First-principles data

Formula	Symmetry	System	Method	Remark	Result
cubic LaRh2(111)/trigonal PtSe2(0001) interface	-	-	r2SCAN+rVV10	-	work of separation 1.59 J/m²; shortest distance across 2.29 Å; contact potential -1.97 eV
rhombohedral MgCN2(01-12)/orthorhombic Ca2SiO4(110) interface, lattice match 2	-	-	r2SCAN+rVV10	-	work of separation 0.325 J/m²; shortest distance across 2.63 Å; interface dipole 0.0877 eV
tetragonal Cu3SnTe4	No. 121	(001) slab	r2SCAN+rVV10	-	surface energy 0.63 J/m2
rhombohedral MoB2(10-14) on top of rhombohedral RbHoS2(10-14)	-	-	r2SCAN+rVV10 with HSE06 band edges	this method failed a lab check: a barrier's change between two metals on one substrate; 4f levels left out	electron barrier 1.18 eV; hole barrier 1.98 eV
Pm-3n Mo3Ge(110) on Pm-3m Sr3SnO(110), fit 2	-	-	r2SCAN+rVV10	-	work of separation 2.10 J/m²; shortest distance across 2.06 Å; contact potential 2.06 eV
orthorhombic Si2CN4(100)/cubic BaS(100) interface	-	-	r2SCAN+rVV10	-	work of separation 0.965 J/m²; shortest distance across 2.18 Å; interface dipole 1.66 eV
I4/mcm Ta2B(001) on I4/mcm Ba3TiS5(001)	-	-	r2SCAN+rVV10	-	shortest distance across 2.62 Å; interface dipole 1.46 eV
MgPSe3/WSe2 vdW heterojunction	-	-	r2SCAN+rVV10 with HSE06 band edges	this method failed a lab check: barrier for holes	hole barrier from the lower sheet into the upper 1.37 eV
orthorhombic AlGaN2(100) [wurtzite (11-20)]/fluorite CaF2(110) junction, lattice match 2	-	-	r2SCAN+rVV10 with HSE06 band edges	-	valence offset (film less substrate) 4.74 eV; conduction offset (film less substrate) -0.361 eV
Fm-3m Ag(111) on Pnna SnWO4(010)	-	-	r2SCAN+rVV10	-	shortest distance across 2.85 Å; interface dipole 0.590 eV
monoclinic As2Te3(100)/tetragonal ThOSe(001) interface	-	-	r2SCAN+rVV10	-	work of separation 0.316 J/m²; shortest distance across 3.33 Å; interface dipole -0.480 eV
trigonal Co2AlSi2(0001)/hexagonal Ru(10-10) interface, lattice match 3	-	-	r2SCAN+rVV10	-	work of separation 4.46 J/m²; shortest distance across 2.20 Å; contact potential 0.247 eV
antiperovskite Na3OCl(110)/cubic Y2O3(110) interface	-	-	r2SCAN+rVV10	-	work of separation 1.26 J/m²; shortest distance across 2.07 Å; interface dipole -2.18 eV
Tl(10-10) contact to ML WSe2	-	-	r2SCAN+rVV10 with HSE06 band edges	this method failed a lab check: a barrier's change between two contacts, against spectra	electron barrier 0.480 eV; hole barrier 1.27 eV
cubic CsCl(110)/cubic BaSnO3(110) junction	-	-	r2SCAN+rVV10 with HSE06 band edges	-	valence offset (film less substrate) -0.657 eV; conduction offset (film less substrate) 3.35 eV
hexagonal TaS2(0001)/tetragonal Cu2CdSnS4(001) interface	-	-	r2SCAN+rVV10	-	shortest distance across 2.27 Å; interface dipole 0.957 eV